Calculated properties

Within r²SCAN, Ca₃Ag₂AuPSb₂ [Amm2, #38] is found to have a formation energy of -0.8 eV/atom.
Within GGA-PBEsol, CuAgGa₄As₂Te₄ [C222, #21] (remark: doubtful: it relaxed to a cell whose proportions differ from the given one's by over 8%) is found to have a polycrystalline shear wave velocity of 2.065 km/s and an elastic-constant Debye temperature TD of 230.7 K.
Within SCAN+rVV10, Cd2GeSe4 [I-42m] (remark: doubtful: it includes the strain energy of another functional's geometry) is found to have a formation energy of -0.5 eV/atom.
A neutral In-on-Al antisite (site 2 of 4) in InGaAl4As6 [Pm] (24-atom cell) was studied in r²SCAN, where its computed largest spacing between adjacent energy levels near the Fermi level equals 1.487 eV and its computed HOMO-LUMO energy gap ΔEHL equals 1.487 eV.
Within r2SCAN+D3(BJ)-ATM, a neutral V_Zn center in LiZn₂AlO₄ [I-42m, #121] (40-atom cell) is found to have a computed largest spacing between adjacent energy levels near the Fermi level of 3.014 eV and a computed HOMO-LUMO energy gap ΔEHL of 0.000 eV.
Within r2SCAN+rVV10, GeSb₂Se₄ [Cm, #8] (remark: doubtful: the gap is so narrow that the bands may be inverted) is found to have an average electron effective mass of 0.67 m₀.
Within r2SCAN+rVV10, a neutral Cr_Zr center (site 3 of 3) in Zr₆CrN₇ [R-3m, #166] (42-atom cell, from the pure elements) (remark: doubtful: it includes the strain energy of another functional's geometry) is found to have an energy of formation of 3.0 eV.
Within GFN1-xTB (tight binding), a neutral V_Si center (site 5 of 15) in ordered Sn₀.₀₆₂₅Si₀.₉₃₇₅ [P3m1, #156] (64-atom cell) is found to have a DOS within ~0.4 eV of EF of 0.158 states/eV per atom.
Within GGA-PBEsol, KIn₂F₇ [Cmmm, #65] is found to have an elastic-constant Debye temperature TD of 316.6 K.
Cu₄Ni [I4/m, #87] was studied in PET-OMat-S (machine-learned potential), where its formation energy equals 0.0 eV/atom.
Within r²SCAN, Rb₂TeSe₂ [Cmc2₁, #36] (remark: doubtful) is found to have an average electron effective mass of 0.52 m₀.
The (110) surface of ZrNb4Mn5 [P4/mmm] (4.3 Å film) was studied in HSE, where its computed band gap equals 0.0 eV.
Within r²SCAN, a neutral As vacancy (site 4 of 5) in In4Ga2PAs5 [Pmm2] (24-atom cell) is found to have a mean outward relaxation of the nearest neighbours around the defect of -0.187 Å and a maximum displacement of a host atom from its unrelaxed position of 0.984 Å.
A neutral V_Cu center (4-fold site) in CaCu₂P₂ [P4/nmm, #129] (30-atom cell, from the pure elements) was studied in r²SCAN, where its energy of formation equals 0.9 eV.
RbAg₂AuSe₂ [C2/m, #12] was studied in r²SCAN, where its polycrystalline shear wave velocity equals 1.164 km/s and its elastic-constant Debye temperature TD equals 123.0 K.
Within HSEsol, Pt₃Pd₇ (100) [C2/m, #12] (6.9 Å film) (remark: doubtful) is found to have a DOS within ~0.2 eV of EF of 0.972 states/eV per atom.